Simulation summary

[r2SCAN] La2TlIn in P4/mmm, (110) facet: work function Φ = 3.03 eV
[r2SCAN] Ti3Ru4Si in R-3m, (10-17) facet: work function Φ = 3.46 eV
[r2SCAN] LaRhIn in P-62m, (10-10) surface: work function Φ = 2.77 eV
[r²SCAN+rVV10] LaSnO in P4/nmm, (101) facet: work function Φ = 3.32 eV
[r2SCAN] Os2NbGa in Fm-3m, (211) facet: work function Φ = 4.25 eV
[PBEsol] ZrAuGa2 in P4/mmm, (111) facet: work function Φ = 4.26 eV
[r2SCAN] TaGe in Pnma, (001) facet: work function Φ = 4.26 eV
[r²SCAN+rVV10] OsPdSb6 in C2/m, (10-1) surface: work function Φ = 4.64 eV